Simulation summary

tetragonal LiNH2
functional: the Bethe-Salpeter equation for an X-ray absorption spectrum (on r2SCAN's bands)
BSE absorption cross-section at the first N K-edge peak: 1.40 Mb

orthorhombic ZnSiN2 (Pna21)
functional: the Bethe-Salpeter equation for an X-ray absorption spectrum (on r2SCAN's bands)
remark: at one of N's 2 sites
BSE absorption cross-section at the first N K-edge peak: 2.38 Mb